Simulation summary

When potassium tetratitanate (P-3c1) is calculated with r2SCAN+rVV10, the average volume per atom is 12.8 Å³ per atom.

When Co3CuSi4 (R3) is calculated with r2SCAN, the average volume per atom is 10.9 Å³ per atom.

We ran r2SCAN on LiP3H2 (Cc) and found that its average volume per atom is 17.0 Å³ per atom.

We ran r2SCAN on Mn8Fe6Si4Bi5 (Cmmm) and found that its average volume per atom is 16.2 Å³ per atom.

We ran r2SCAN+rVV10 on OsIr2 (P3112) and found that its average volume per atom is 14.0 Å³ per atom.

When K12(AsO5)(AsO4)3 (P1) is calculated with r2SCAN+rVV10, the average volume per atom is 17.3 Å³ per atom.

When SmMnSb2 (P4/nmm) is calculated with r2SCAN, the average volume per atom is 25.0 Å³ per atom.

We ran r2SCAN on Sc5Pd4Pt5ZnSn4 (R3m) and found that its average volume per atom is 17.9 Å³ per atom.

We ran rev-vdW-DF2 on HgC12F23 (P-1) and found that its average volume per atom is 13.6 Å³ per atom.

When ordered MgTe0.2Se0.6S0.2 (R3m) is calculated with HSE06+D3, the average volume per atom is 19.8 Å³ per atom.

When LaBiAl2O6 (Pmc21) is calculated with HSE06, the average volume per atom is 10.9 Å³ per atom.

When BaLa2NiO5 (P-421m) is calculated with r2SCAN+U, the average volume per atom is 15.4 Å³ per atom.